[PBEsol] triclinic S4 Se4 Sn2 W1 Zr1 (P-1, No. 2) (remark: doubtful: the cell and its end members may not have kept one structure): ΔE_mix vs. C2/m ZrWSn2S8 and C2/m ZrWSn2Se8 = -2.615 meV/atom
[r2SCAN] monoclinic S2 Se6 Sn2 W1 Zr1 (C2/m, No. 12) (remark: doubtful: the cell and its end members may not have kept one structure): ΔE_mix vs. C2/m ZrWSn2S8 and C2/m ZrWSn2Se8 = 5.918 meV/atom